Crystal, Symmetry, Case, Theory, ν_harm(¹⁵N) − ν_harm(¹⁴N) for isotopic substitution of the defect N [1/cm]
diamond cubic Si, "Fd-3m, no. 227", "sulfur on a lattice site neighboring nitrogen on a lattice site, charge +1, C3v symmetry, local vibrational mode: the only one, 2-fold degenerate", r2SCAN, -17.9